HSE06 run on CsCu2SCl (space group R-3m, No. 166) finished: cell volume per atom = 36.5 Å³/atom
r²SCAN run on Tc2RuP4 (space group C2/m, No. 12) finished: cell volume per atom = 14.1 Å³/atom
Slack's formula on r²SCAN+rVV10's elastic constants run on Zn3InGaS5 (space group R3m, No. 160) finished: κ_lat at 300 K from Slack's equation = 1.9 W/(m K)
r²SCAN+rVV10 run on thallium oxychloride (space group R-3m, No. 166) finished: volumetric mass density = 7.53 g cm⁻³, E_hull (compound itself excluded from the hull) = -2 meV per atom, E_coh per atom = 3.06 eV per atom
r²SCAN+rVV10 run on GaAlAs2 (space group P3m1, No. 156) (remark: without LO-TO splitting) finished: highest-frequency Γ mode without LO–TO splitting = 389 1/cm
r²SCAN run on La2OsN4 (space group I4/mmm, No. 139) finished: intraband plasma energy at the r2SCAN level = 4.27 eV, line resistivity at 8 nm linewidth and 300 K (square cross-section, r2SCAN) = 31.1 μΩ cm, Ziman resistivity ρe-ph at T = 77 K (r²SCAN) = 4.06 μΩ cm, r2SCAN phonon-limited TCR at 300 K = 0.43 % per K, r2SCAN Drude scattering time τ at 300 K = 7.4 fs, ratio of the largest to the smallest principal resistivity = 10.51
r²SCAN run on Sc2CO (space group P4/mmm) finished: formation energy per atom = -2.10 eV per atom
r²SCAN+rVV10 run on Cs4Te2Cl3 (space group I4/mmm, No. 139) finished: frequency of the lowest Γ-point optical mode = 20 1/cm, maximum zone-center phonon frequency without the nonanalytic correction = 161 1/cm